hydroxylated (111) surface of MgO bearing 13.1 bridging OH groups per nm², following uptake of 1.1 HCl molecules per nm², lateral cell area of 0.92 nm² by r2SCAN+rVV10 → number of broken back bonds in the cell 0
initially bare Nb(110), after adsorbing 26.1 F per nm², 0.92 nm² cell by r2SCAN+rVV10 (remark: a rebuilt layer, which a real surface needn't reach) → number of broken back bonds in the cell 11
hydroxylated tetragonal SrTiO₃(001) surface with SrO termination in reconstructed form, carrying OH that bridge two Sr and lattice OH, after 6.6 HCl per nm² have adsorbed, lateral cell area of 1.21 nm² by r2SCAN+rVV10 (remark: a rebuilt layer, which a real surface needn't reach) → number of broken back bonds in the cell 14
AlN(10-10), with one NH2 on each top Al and one H on each top N, after replacing 6.5 NH2 per nm² by Br, 0.93 nm² cell by r2SCAN+rVV10 → number of broken back bonds in the cell 0
Pd(111) slab, initially bare, with F surface coverage of 3.8 atoms per square nanometre, lateral cell area of 0.79 nm² by r2SCAN+rVV10 (remark: its electronic state is in doubt; r2SCAN+rVV10's magnetism here may be an artefact) → number of broken back bonds in the cell 0
La₂O₃ (0001) facet (hexagonal phase, hydroxylated with OH, rearranged) after an areal HCl uptake of 5.0 nm⁻², lateral cell area of 1.20 nm² by r2SCAN+rVV10 (remark: a rebuilt layer, which a real surface needn't reach) → number of broken back bonds in the cell 20